First-principles data

Within B2GP-PLYP-D3(BJ)//ωB97X-D3(BJ), the gas-phase dissociative electron attachment e⁻ + InCl2(hfac) → InCl(hfac) + Cl⁻ (hfac: hexafluoroacetylacetonato) (remark: not checked against measurements) is found to have a thermochemical threshold energy at 0 K of 0.31 eV.
C on As's site next to Si on B's site in cubic BAs (F-43m) (charge 0, C3v symmetry, local vibrational mode: the 2nd highest of 9, 2-fold degenerate) was studied in PBEsol at r2SCAN's lattice (remark: may lie within the host's longitudinal optical band), where its harmonic wavenumber (64-site cell, one k-point) equals 784 cm-1.